First-principles data

- La12Ni6Al (space group Im-3): r2SCAN L* 80, colour parameter a* 0.00, b* 4, chroma (C*_ab) 4
- Mg2Au5 (space group #15): r2SCAN L* 91, colour parameter a* -1, b* 10, chroma (C*_ab) 10
- Mg6Cu2Ag (space group Immm): r2SCAN L* 93, colour parameter a* 0.00, b* 1, chroma (C*_ab) 1
- La2Pd4InAs3 (space group #115): r2SCAN L* 74, colour parameter a* -1, b* 5, chroma (C*_ab) 5